Calculated properties

* interstitial hydrogen in amorphous indium niobium oxide (In:Nb = 5:1), electron chemical potential at the CBM, ½H2 as the reservoir: HSE06 (relaxed in HSE06) (remark: a learned potential made the glass; not checked against measurements; single trapped electrons weren't searched, and may be lower in hybrids; some of its traps are shallow in r2SCAN, and may ionise in a larger cell) standard deviation over sites of the formation energy (charge -1) 0.39 eV
* vacant O site in amorphous In–Ga–Mg oxide (In:Ga:Mg = 1:1:1), electron chemical potential at the CBM, ½O2 as the reservoir: HISS (remark: a learned potential made the glass; not checked against measurements) standard deviation over sites of the formation energy (charge +2) 0.67 eV
* an O vacancy holding one H in amorphous Ga-Sn oxide (Ga:Sn = 1:1), Fermi level at the conduction band minimum, against ½O2 and ½H2: DD-PBE0 (remark: a learned potential made the glass; not checked against measurements; some of its traps are shallow in r2SCAN, and may ionise in a larger cell; at some sites another trap is over 1 eV lower) standard deviation over sites of the formation energy (charge -1) 0.69 eV
* hydrogen interstitial defect in amorphous In-Sn-Zn oxide of metal composition In:Sn:Zn = 3:1:2, electron chemical potential at the CBM, ½H2 as the reservoir: HSE (remark: a learned potential made the glass; not checked against measurements; some of its traps are shallow in r2SCAN, and may ionise in a larger cell) standard deviation over sites of the formation energy (charge -1) 0.24 eV
* O-vacancy defect in an a-Sn-Zn-O film composition of Sn:Zn = 2:1 (atomic), electron chemical potential at the CBM, ½O2 as the reservoir: HSE06 (relaxed in HSE06) (remark: a learned potential made the glass; not checked against measurements; some of its traps are shallow in r2SCAN, and may ionise in a larger cell) standard deviation over sites of the formation energy (charge 0) 0.55 eV
* interstitial fluorine in amorphous indium zinc oxide (In:Zn = 1:2), electron chemical potential at the CBM, ½F2 as the reservoir: r²SCAN (remark: a learned potential made the glass; not checked against measurements) standard deviation over sites of the formation energy (charge -1) 0.22 eV
* N on O's site in amorphous Ga-Zn oxide (Ga:Zn = 1:2), Fermi level at the conduction band minimum, against ½N2 and ½O2: HSE06 (relaxed in HSE06) (remark: a learned potential made the glass; not checked against measurements, and a related check on crystals missed) standard deviation over sites of the formation energy (charge +1) 0.48 eV, standard deviation over sites of the formation energy (charge 0) 0.20 eV, standard deviation over sites of the formation energy (charge -1) 0.33 eV
* H_O in a-InAlO (In:Al = 2:1), E_F = E_CBM, μ referenced to ½O2 and ½H2: HSE (remark: a learned potential made the glass; not checked against measurements; some of its traps are shallow in r2SCAN, and may ionise in a larger cell; at some sites another trap is over 1 eV lower) standard deviation over sites of the formation energy (charge -1) 0.77 eV